DFT results

Task: estimate the r2SCAN0 result for monoclinic Ga<sub>2</sub>Si<sub>2</sub>O<sub>7</sub> (space group P2<sub>1</sub>/c).
Answer: net spin moment 0.00 Bohr magnetons per atom

Q: What does HSE06 give for monoclinic Lu<sub>6</sub>Ge<sub>4</sub>O<sub>17</sub> (space group P2/c)?
A: The net spin moment is 0.00 Bohr magnetons per atom.

Q: What does r2SCAN+rVV10 give for orthorhombic GeI<sub>3</sub>Br<sub>4</sub> (space group Amm2)?
A: The net spin moment is 0.00 Bohr magnetons per atom.

Q: What does r²SCAN give for orthorhombic Th<sub>2</sub>Ir<sub>4</sub>Ga<sub>3</sub> (space group Cmce)?
A: The net spin moment is 0.00 Bohr magnetons per atom.